An Y(i)^{0} center in intermetallic YNbSn in #129 (supercell size: 24 atoms) was studied in SCAN+rVV10, where its density of states N(E) averaged over approximately EF ± 0.4 eV equals 0.656 states/eV per atom.
A (110) slab of intermetallic Rh2Pt3 in #139 (film thickness 5.8 Å) was studied in r2SCAN+SOC (remark: doubtful: it includes the strain energy of another functional's geometry), where its γ_surf equals 2.25 J/m².
A (110) slab of cesium zinc indium phosphide CsZnInP2 in #12 (film thickness 11.9 Å) was studied in PET-OMat-S (machine-learned potential), where its γ_surf equals 0.41 J/m².
Within DFT (r2SCAN), a Ge(As) center (site 2 of 2) in Ga3As2Sb in #157 (substituted fraction x = 1/12) is found to have a calculated energy of the lowest unoccupied state relative to the highest occupied state of 0.000 eV.